Computed values

rVV10 gives an isolated sheet of SnCuO2 (Cm) (2L) an E_vac − EF of 4.52 eV. DFT (r2SCAN) predicts that a Si_As center in lithium hexafluoroarsenate (R-3) (1 in every 4 substituted) has a cell parameter a of 4.882 Å, a c-axis length of 12.98 Å, a mean distance between the dopant and its 6 nearest neighbours of 1.686 Å and a per-atom volume change ΔV/V0 of -0.458 %. PBE+D3(BJ) gives an isolated sheet of InAlS3 (Cm) (3L) (remark: doubtful) an EA of 5.51 eV. DFT (PBE) predicts that MgTiSnO5 (Cmc21) has a harmonic average of the effective mass of holes over crystal directions of 1.391 m₀. DFT (PBE) predicts that TaC (P63mc) (remark: doubtful) has an electronic density of states near the Fermi level (within about 0.2 eV) of 0.353 states/eV per atom. DFT (r2SCAN) gives a Se_Br center in RbPb2PBr2 (P-6m2) (12.5% Se-doped) a cell parameter a of 4.257 Å, a c-axis length of 12.44 Å, a mean distance between the dopant and its 6 nearest neighbours of 3.250 Å and a per-atom volume change ΔV/V0 of -0.362 %. optB88-vdW predicts that Ni3PtGeSi3 (Pm) (remark: doubtful: it includes the strain energy of another functional's geometry) has a formation enthalpy of -0.43 eV per atom. DFT (PBEsol) gives an isolated sheet of gold monobromide a VBM depth below vacuum of 5.23 eV. DFT (r2SCAN) predicts that the (110) PtNiAl2 surface (Pmmm) (thickness t = 4.2 Å) has an E_vac − EF of 5.00 eV. optB88-vdW gives the (100) LiC surface (Immm) (thickness t = 9.1 Å) a VBM depth below vacuum of 6.08 eV. DFT (PBEsol) predicts that a neutral Va_Sn center in tetragonal rutile stannic oxide (supercell size: 24 atoms, chemical potential limit: O-rich) has a formation energy of 7.10 eV. DFT (PBE) gives W2MoPtTe8 (Pm) (remark: doubtful: it includes the strain energy of another functional's geometry) a formation enthalpy of -0.05 eV per atom.